DFT results

r²SCAN+rVV10 run on Cu2CrS4 (P-42m), -1% biaxial strain in the (001) plane (remark: doubtful) finished: lowest ω_opt(Γ) (< 0 if imaginary) = 96.94 cm-1
hybrid DFT (HSE06) run on Cd3HgZn2Te6 (Cm) finished: lowest ω_opt(Γ) (< 0 if imaginary) = 27.31 cm-1
DFT (r2SCAN) run on cesium strontium iodide (CsSrI3) (Cmcm) finished: lowest ω_opt(Γ) (< 0 if imaginary) = 26.83 cm-1, relative permittivity εr (electronic contribution, averaged over directions) = 3.132, zero-frequency electronic refractive index (directional average) = 1.770
DFT-PBEsol run on Pt4Cu (I4/mmm) finished: lowest ω_opt(Γ) (< 0 if imaginary) = 61.83 cm-1
DFT-PBEsol run on copper nitride (Cu3N) (P6_322) finished: lowest ω_opt(Γ) (< 0 if imaginary) = -48.09 cm-1
DFT-PBEsol run on LaAu2ZnAl2 (P-3m1) finished: lowest ω_opt(Γ) (< 0 if imaginary) = 49.42 cm-1, 300 K lattice-scattering resistivity in the basal plane = 29.28 μΩ cm, phonon-limited resistivity along the c axis at 300 K = 83.91 μΩ cm, EPC constant λ = 0.938, electronic mean free path at T = 300 K = 4.162 nm
PET-OMAD-S+D3(BJ) (machine-learned potential) run on LiZrPdGa (F-43m) finished: lowest ω_opt(Γ) (< 0 if imaginary) = 173.7 cm-1
DFT-PBEsol run on V2CuAl (P4/mmm) finished: lowest ω_opt(Γ) (< 0 if imaginary) = 186.0 cm-1, 300 K lattice-scattering resistivity in the basal plane = 15.97 μΩ cm, phonon-limited resistivity along the c axis at 300 K = 61.84 μΩ cm, EPC constant λ = 0.442, electronic mean free path at T = 300 K = 4.360 nm
DFT-PBEsol run on BaMgSb (I4/mmm) finished: lowest ω_opt(Γ) (< 0 if imaginary) = 52.19 cm-1
MACE-MPA-0+D3(BJ) (machine-learned potential) run on Ca2MgTeO6 (C2/m) finished: lowest ω_opt(Γ) (< 0 if imaginary) = 84.18 cm-1
r²SCAN+D3(BJ)-ATM run on CaInO6I (P312) finished: lowest ω_opt(Γ) (< 0 if imaginary) = 94.27 cm-1, relative permittivity εr (electronic contribution, averaged over directions) = 3.324, zero-frequency electronic refractive index (directional average) = 1.823, birefringence Δn (ne − no) = -0.153
DFT-PBEsol run on Sc2AlGa (P4/mmm) finished: lowest ω_opt(Γ) (< 0 if imaginary) = 33.96 cm-1
DFT (r2SCAN) run on Rb4Ta3NbO12 (Im-3m), using the K4Ta3NbO12 cell parameters finished: lowest ω_opt(Γ) (< 0 if imaginary) = -104.3 cm-1, relative permittivity εr (electronic contribution, averaged over directions) = 5.304, zero-frequency electronic refractive index (directional average) = 2.303, birefringence Δn (ne − no) = 0.000
PET-OMat-S+D3(BJ) (machine-learned potential) run on CdGa4P4Te (R3m) finished: lowest ω_opt(Γ) (< 0 if imaginary) = 20.61 cm-1
PET-OMAD-S (machine-learned potential) run on TiNb2CN2 (P-3m1) finished: lowest ω_opt(Γ) (< 0 if imaginary) = 128.7 cm-1
hybrid DFT (HSE06) run on LaAgGa2Al (I-4m2) finished: lowest ω_opt(Γ) (< 0 if imaginary) = 68.91 cm-1
MACE-MPA-0 (machine-learned potential) run on Ag2GeTe2S (Cmc2_1) finished: lowest ω_opt(Γ) (< 0 if imaginary) = 24.83 cm-1
GFN1-xTB (tight binding) run on In3GaAlN5 (R3m) finished: lowest ω_opt(Γ) (< 0 if imaginary) = 45.38 cm-1
PET-OMAD-S+D3(BJ) (machine-learned potential) run on InAl4As2Sb3 (Cm), ε = +2% along [010], all other strain components zero finished: lowest ω_opt(Γ) (< 0 if imaginary) = 39.70 cm-1
hybrid DFT (HSE06) run on InBiTa2O8 (P-1), +0.8% biaxial strain in the (001) plane finished: lowest ω_opt(Γ) (< 0 if imaginary) = 46.98 cm-1
DFT-PBEsol run on SrYAuS3 (Cmcm) finished: lowest ω_opt(Γ) (< 0 if imaginary) = 24.86 cm-1
SevenNet-l3i5 (machine-learned potential) run on indium monotelluride (InTe) (Fm-3m), shear strain of +4.5% between the [001] and [110] directions finished: lowest ω_opt(Γ) (< 0 if imaginary) = 85.14 cm-1
hybrid DFT (HSE06) run on Cu2GeSTe2 (Imm2) finished: lowest ω_opt(Γ) (< 0 if imaginary) = 44.01 cm-1
MACE-MPA-0 (machine-learned potential) run on SrZnC2O6 (R-3) finished: lowest ω_opt(Γ) (< 0 if imaginary) = 88.09 cm-1
N12 run on ordered SnS0.25Te0.75 (R-3m) finished: lowest ω_opt(Γ) (< 0 if imaginary) = -61.79 cm-1
DFT-PBEsol run on Ca4GeS5 (I4), P = 2 GPa finished: lowest ω_opt(Γ) (< 0 if imaginary) = 93.37 cm-1, relative permittivity εr (electronic contribution, averaged over directions) = 6.843, zero-frequency electronic refractive index (directional average) = 2.616, birefringence Δn (ne − no) = 0.174
DFT-PBEsol run on VRh2Ir (P4/mmm) finished: lowest ω_opt(Γ) (< 0 if imaginary) = 124.4 cm-1, 300 K lattice-scattering resistivity in the basal plane = 10.66 μΩ cm, phonon-limited resistivity along the c axis at 300 K = 9.944 μΩ cm, EPC constant λ = 0.272, electronic mean free path at T = 300 K = 10.53 nm
BEEF-vdW run on InSBr (Pmn21) finished: lowest ω_opt(Γ) (< 0 if imaginary) = 33.40 cm-1
DFT (LDA) run on CsCl-type potassium hydride, -2.4% isotropic strain within the (001) plane finished: lowest ω_opt(Γ) (< 0 if imaginary) = 532.5 cm-1, relative permittivity εr (electronic contribution, averaged over directions) = 3.468, zero-frequency electronic refractive index (directional average) = 1.862, birefringence Δn (ne − no) = 0.010 [measured: unstrained KH (Fm-3m): refractive index = 1.453 (at 589 nm, 298 K)]
r²SCAN+D4 run on Li3H3As2 (Pm) finished: lowest ω_opt(Γ) (< 0 if imaginary) = -216.8 cm-1, relative permittivity εr (electronic contribution, averaged over directions) = 4.492, zero-frequency electronic refractive index (directional average) = 2.119
DFT (r2SCAN) run on AgCuTl2Te4 (I-4) finished: lowest ω_opt(Γ) (< 0 if imaginary) = 33.27 cm-1, average κL at 300 K = 2.475 W/m-K, basal-plane (⊥ c) lattice thermal conductivity at T = 300 K = 2.511 W/m-K, κL,c(300 K) = 2.403 W/m-K, orientation-averaged phonon thermal conductivity at 300 K for isotopically pure material = 2.483 W/m-K
hybrid DFT (HSE06) run on NbPt3 (Pm-3m), ε_biax = +1% in the (001) plane, all other strains zero finished: lowest ω_opt(Γ) (< 0 if imaginary) = 95.12 cm-1